4H-silicon carbide, point defect In_C, 4H polytype, hexagonal C site, charge state +1, 2 unpaired electrons, free-carrier scattering neglected, defect concentration 1×10²⁰ cm⁻³, T = 300 K, RTA; r2SCAN + T-matrix and Boltzmann transport (remark: this method missed its lab check on dopants that give free carriers; the defect's scattering is probably a little low; leaves out scattering by the defect's spin or reorientation); vibrational frequency below which modes carry 50% of the phonon heat flux 2.4 THz; phonon mean-free-path threshold below which 50% of heat conduction occurs 370 nm
cubic aluminum antimonide, point defect C_Al, charge state +1, free-carrier scattering neglected, defect concentration 1 × 10²⁰ cm⁻³, T = 300 K, RTA; PBEsol (partly with r2SCAN force constants) + T-matrix and Boltzmann transport (remark: the same calculation in r2SCAN missed its lab check on dopants that give free carriers; the defect's scattering is probably a little low); vibrational frequency below which modes carry 50% of the phonon heat flux 1.0 THz; phonon mean-free-path threshold below which 50% of heat conduction occurs 780 nm
cubic diamond (carbon), V_C, charge state +2, free-carrier scattering neglected, defect concentration 1 × 10²⁰ cm⁻³, T = 300 K, RTA; HSE06 (partly with r2SCAN force constants) + T-matrix and Boltzmann transport (remark: the same calculation in r2SCAN missed its lab check on dopants that give free carriers; from a small supercell, whose images affect the defect strongly; a lower structure may have been missed; this charge state may not be the stable one); vibrational frequency below which modes carry 50% of the phonon heat flux 5.3 THz; phonon mean-free-path threshold below which 50% of heat conduction occurs 2400 nm
ZnInGaO4 (indium gallium zinc oxide) (R3m, rhombohedral), point defect Sb_Zn, ordered host, 1×10²⁰ defects per cm³ in charge state +1, at 300 K, within the RTA, excluding free-carrier scattering; HSE06 (partly with r2SCAN force constants) + T-matrix and Boltzmann transport (remark: the same calculation in r2SCAN missed its lab check on dopants that give free carriers; the defect's scattering is probably a little low; the real, disordered material conducts heat much less well); vibrational frequency below which modes carry 50% of the phonon heat flux 2.2 THz; phonon mean-free-path threshold below which 50% of heat conduction occurs 38 nm